hexagonal GeO2, vacancy–Al defect pair (V(O)–Al(Ge)), most stable configuration of each charge state by r2SCAN (remark: not checked against measurements) => relaxation volume in charge state 0 2.2 Å3
gas-phase reaction of RhCl(CO) with H2S giving the oxidative-addition product RhH(SH)Cl(CO) by transition-state theory with Eckart tunneling on CCSD(T)//ωB97X-D3(BJ) (remark: the same calculation in ωB97M-V missed its lab check on rates; in ωB97M-V at 300 °C it's limited by collisions, so only an upper bound; needs a change of spin, so may be far slower; another path, which needs no crossing of spins, may set the rate; overstated, as the saddle lies below the reactants; may be far slower at low pressure; its basis overbinds saddles with such heavy atoms, so the barrier is probably too low) => log10 of the high-pressure rate constant k∞ (cm³ molecule⁻¹ s⁻¹) on the singlet potential energy surface at T = 100 °C -9.4, log10 of the high-pressure rate constant k∞ (cm³ molecule⁻¹ s⁻¹) on the singlet potential energy surface at T = 200 °C -9.3, log10 of the high-pressure rate constant k∞ (cm³ molecule⁻¹ s⁻¹) on the singlet potential energy surface at T = 300 °C -9.3, log10 of the high-pressure rate constant k∞ (cm³ molecule⁻¹ s⁻¹) on the singlet potential energy surface at T = 400 °C -9.3
acetylacetonate (acac) overlayer on the Al-terminated Ni2Al3(10-11) surface, 1.93 nm² cell, acac: acetylacetonate by optB88-vdW//rev-vdW-DF2 (remark: not checked against measurements) => coverage-dependent average formation energy per adsorbate, θ = 0.5 nm⁻², relative to CH4, H2O and H2 in the gas phase 1.79 eV, coverage-dependent average formation energy per adsorbate, θ = 1.0 nm⁻², relative to CH4, H2O and H2 in the gas phase 1.74 eV, coverage-dependent average formation energy per adsorbate, θ = 1.6 nm⁻², relative to CH4, H2O and H2 in the gas phase 1.74 eV, coverage-dependent average formation energy per adsorbate, θ = 2.1 nm⁻², relative to CH4, H2O and H2 in the gas phase 1.71 eV, coverage-dependent average formation energy per adsorbate, θ = 2.6 nm⁻², relative to CH4, H2O and H2 in the gas phase 1.93 eV, coverage-dependent average formation energy per adsorbate, θ = 3.1 nm⁻², relative to CH4, H2O and H2 in the gas phase 2.09 eV
Pd diffusion along the Ir(111)/O-terminated α-quartz SiO2(0001) coincidence interface, 13:4 heterointerface supercell, azimuthal angle 13.9°, misfit strain of -0.4% and -0.4% accommodated in SiO2 by PBEsol (remark: the same calculation in r2SCAN missed its lab check; an idealized interface) => Ea along [-101], with any defect formation energy included 2.28 eV, Ea along [1-21], with any defect formation energy included 2.28 eV, change in diffusion activation energy from bulk to boundary (direction of lowest activation energy) -2.27 eV, lowest grain-boundary diffusion activation energy relative to bulk, including the segregation energy -3.15 eV
gas-phase protonolysis SiI2(CH3)(N(CH3)2) + HI → SiI3N(CH3)2 + CH4 by transition-state theory with Eckart tunneling on ωB97M-V//ωB97X-D3(BJ) (remark: this method missed its lab check on rates) => decadic logarithm of the fraction of reactive collisions in the infinite-pressure limit at 100 °C -31.4, decadic logarithm of the fraction of reactive collisions in the infinite-pressure limit at 200 °C -25.8, decadic logarithm of the fraction of reactive collisions in the infinite-pressure limit at 300 °C -22.1, decadic logarithm of the fraction of reactive collisions in the infinite-pressure limit at 400 °C -19.5
freestanding corundum-type Al2O3 (α phase, R-3c) nanosheet with (0001) faces and a thickness of 7 cation layers, indexed on a 4.8 × 4.8 × 13.0 Å cell, 2×2 supercell, clean, 1 Sc substituting for Al per 78 Å² cell in the second cation layer by one-shot HSE06 on r2SCAN+rVV10 orbitals and geometries (remark: the same calculation in r2SCAN+rVV10 missed its lab check) => Sc segregation energy relative to the central layer of the film, negative for favorable segregation -0.107 eV per Sc
monoclinic HfO2 (P21/c), Br on O's site, charge -1, on the O site with 3 Hf at 2.04 to 2.14 Å, atom: Br with 4 Hf at 2.49 to 3.09 Å and 10 O at 2.60 to 3.20 Å, part of the defect by HSE06 ΔSCF on r2SCAN geometries (remark: such values missed their lab check, which had only other elements) => ΔEB(Br 3d) relative to Br_O (q = +1) -0.68 eV
cubic NbC (No. 225), Mn-for-C substitution by r2SCAN => QTAIM atomic charge q(Mn) -0.95 e, μ(Mn) 0 Bohr magnetons, defect relaxation volume 7.7 Å3, d_min(Mn-Nb) 2.33 angstrom
beta-Si3N4 (P63/m), P on Si's site next to interstitial O, net spin 0 μB at charge +1 and 1 μB at charge 0, in a metastable form at charge +1 by HISS (remark: it has rearranged away from the named sites; a lower electronic state was found; the pair isn't bound at some charges; the carrier changes its orbital on the way; one vibration describes it poorly; such barriers missed their lab check, and real ones can be far lower) => Eb,p (classical, CC diagram, q = 0 before capture) 0.62 eV
gas-phase abstraction TaH3Cp2 + NH2 → TaH2Cp2 + NH3 by transition-state theory with Eckart tunneling on r2SCAN-D4//ωB97X-D3(BJ) (remark: not checked against measurements; overstated, as the saddle lies below the reactants; strong spin-orbit coupling is left out) => log₁₀ of the rate coefficient in cm³ molecule⁻¹ s⁻¹ at 100 °C in the high-pressure limit -10.6, log₁₀ of the rate coefficient in cm³ molecule⁻¹ s⁻¹ at 200 °C in the high-pressure limit -11.0, log₁₀ of the rate coefficient in cm³ molecule⁻¹ s⁻¹ at 300 °C in the high-pressure limit -11.3, log₁₀ of the rate coefficient in cm³ molecule⁻¹ s⁻¹ at 400 °C in the high-pressure limit -11.4
(2×1)-reconstructed Si0.5Ge0.5(100) surface with each dimer atom terminated by one hydrogen atom, etch step (*Ge)(*Si)(*SiH)GeH + HF(g) → (*Si)(*SiH)GeHF + *GeH (HF breaking the Ge-Ge back bond), Ge with H at 1.54 Å, Si at 2.40 and 2.46 Å and Ge at 2.44 Å in the initial state, 2.44 Å bond ruptured, 1.22 nm² per cell by r2SCAN+rVV10 (remark: one random arrangement of the alloy) => r(Ge–F) (newly formed bond, product) 1.77 angstrom, r(Ge–H) (newly formed bond, product) 1.53 angstrom
gaseous RhOCl, name: chlorooxorhodium by G0W0@ωB97X-D3(BJ)//ωB97X-D3(BJ) (remark: not checked against measurements) => binding energy of occupied level 1, counted from the highest, with levels of like energy grouped 10.2 eV, binding energy of occupied level 2, counted from the highest, with levels of like energy grouped 10.3 eV, binding energy of occupied level 3, counted from the highest, with levels of like energy grouped 11.0 eV, binding energy of occupied level 4, counted from the highest, with levels of like energy grouped 11.2 eV, binding energy of occupied level 5, counted from the highest, with levels of like energy grouped 11.7 eV, binding energy of occupied level 6, counted from the highest, with levels of like energy grouped 12.0 eV
the reaction Ti(N(CH3)2)2Cl2* → Ti(N(CH3)2)Cl2* + N(CH3)2* on Al-terminated Al3Ti(110) precovered with 5.0 C2H5 per nm², 1.4 nm² cell by rev-vdW-DF2 (remark: the barrier may be too high, as the path starts above the reactants' lowest state; the saddle has no imaginary mode on a rigid slab; the program warned about an electronic state; the layer rearranges into a higher form than its reference, and a lower one may exist) => dTS(Ti-N), breaking bond 3.13 angstrom, ZPE correction to the forward barrier 0.02 eV
diamond cubic Si (Fd-3m), interstitial Ru, neutral, 2 unpaired electrons by HSE06 (partly with r2SCAN force constants) + T-matrix and Boltzmann transport (remark: the same calculation in r2SCAN missed its lab check; leaves out scattering by the defect's spin or reorientation; from a small supercell, whose images affect the defect strongly) => lattice thermal conductivity at room temperature for a defect concentration of 1 × 10¹⁷ cm⁻³ 173 W/m·K, lattice thermal conductivity at room temperature for a defect concentration of 1 × 10¹⁸ cm⁻³ 166 W/m·K, phononic thermal conductivity at room temperature with 1 × 10¹⁹ defects per cubic centimetre 135 W/m·K, 300 K lattice thermal conductivity at a defect density of 1E20 cm-3 72.7 W/m·K
amorphous La2Si2O7, reaction Si-O + H2S → Si-SH + H-O of one molecule with one Si-O bond, at one 1.61 Å bond picked for a low transition state, with the attacked Si bonded to 4 O, and the leaving O to 1 Si and 2 La at angles of 99° and 109° to the bond by PBE0-D3(BJ) on r2SCAN+rVV10 geometries (remark: the same calculation in r2SCAN+rVV10 missed its lab check on reaction energies; a learned potential made the glass; other bonds change too; the search is unsure in glasses with a metal; the attacked bond doesn't fully break) => reaction energy ΔE referenced to the isolated molecule and the bare glass, negative if favorable 0.56 eV
NbSi2 (P6222), free-standing 0.78 nm thick (10-11) film, 20 atomic layers, both faces Si-terminated and cut 0.67 Å above the next Si layer, 300 K, current along [1-210], by projection on atomic spheres by r2SCAN (remark: partly reconstructed from the ideal cut) => layer-resolved ballistic conductance fraction (layer 13 from the top, Si plane) 0.9 %, layer-resolved ballistic conductance fraction (layer 14 from the top, Nb plane) 12.3 %, layer-resolved ballistic conductance fraction (layer 15 from the top, Nb plane) 16.6 %, layer-resolved ballistic conductance fraction (layer 16 from the top, Nb plane) 9.7 %, layer-resolved ballistic conductance fraction (layer 17 from the top, Si plane) 1.0 %, layer-resolved ballistic conductance fraction (layer 18 from the top, Si plane) 1.3 %
CF2CCHC(CF2)OH* → CF2CCHC(CF2)O* + H*, Al/Cu-terminated θ-CuAl2(101) by RPBE//rev-vdW-DF2 => activation barrier relative to the adsorbed reactant 0.63 eV, transition-state energy referenced to the vapor-phase reactant -0.29 eV
Pca2₁ ZrO2 with La on 6.25% and Ta on 6.25% of the cation sites, (001) film, -2% biaxial strain, one Zr28La2Ta2O64 SQS, lowest-barrier unconstrained switching path found, 32 f.u. by LDA (remark: not checked against measurements) => ferroelectric switching barrier 11.3 meV per formula unit
cubic diamond (C), S–vacancy pair (V(C)–S(C)), charge 0, atom: C with 3 C at 1.51 to 1.57 Å and 1 S at 1.95 Å, 1.9 Å from the defect by r2SCAN ΔSCF (remark: such values missed their lab check; one k-point can split like atoms by about 0.3 eV) => C 1s core-level shift relative to the perfect crystal -0.82 eV, initial-state C 1s binding-energy shift with respect to the pristine crystal -0.28 eV, ΔEB(C 1s) due to final-state effects (vs. the pristine host) -0.54 eV
cubic RuTi (No. 221), Sc diffusion by exchange with a vacancy, initial configuration Sc on Ru site plus V(Ru), ground-state pair has Sc shifted to the Ti site by r2SCAN (remark: not checked against measurements; a structure wasn't relaxed in its final electronic state; may not be converged with the cell's size; the host rearranges differently round the pair and the lone vacancy) => solute–vacancy binding energy (positive = attractive) 0.72 eV
bixbyite In2O3 (Ia-3), Se on O's site, net spin 0 μB at charge +2 and 1 μB at charge +1 by DD-r2SCAN + one-dimensional multiphonon theory with HSE06 coupling (remark: one charge is never the lowest (negative U); from an extrapolated curve; other routes probably dominate; such values missed their lab check badly, and real capture can be far faster) => direct multiphonon-emission cross section for conduction-band electron capture at room temperature, q = +2 7.7e-17 cm²
the reaction Ni(Me-amd)2* → Ni(CH3NC(CH3)NCH2)(Me-amd)* + H* on Al/Ni-terminated NiAl(110) precovered with 21.9 Ni per nm², 1.64 nm² cell, Me-amd: N,N'-dimethylacetamidinate by optB88-vdW//rev-vdW-DF2 (remark: the same calculation in rev-vdW-DF2 missed its lab check on clean surfaces' barriers; the program warned about an electronic state) => transition-state energy referenced to the vapor-phase reactant -3.32 eV
B(NH2)(OH)–NHB(NH2)2 cluster model of boron nitride with its B–N bond cleaved by HF plus H3O⁺ in aqueous solution, extra explicit H2O: 3, etchant: 1 mol/L, preassociated, mechanism: associative by PBE0-D3(BJ)/SMD//B3LYP-D4 (remark: this method missed its lab check; probably overstates the barrier, as another protonated group would leave first; rough, as its top isn't a saddle) => Gibbs energy of activation at 25 °C taken as the largest increase from the reactants or any preceding minimum 60.7 kJ mol⁻¹, per-bond log10 TST rate (rate in s⁻¹) for 1 M preassociated etchant at T = 25 °C 2.2
m-ZrO2, Sr–Nb defect pair (Sr(Zr)–Nb(Zr)), most stable configuration of each charge state by r2SCAN (remark: the pair may not be bound; not checked against measurements) => transition level ε(2-/3-) measured from the VBM 4.10 eV, dε(-2/-3)/dP, referenced to the VBM 35 meV/GPa, pressure derivative of the (-2/-3) level depth below the conduction-band minimum -34 meV/GPa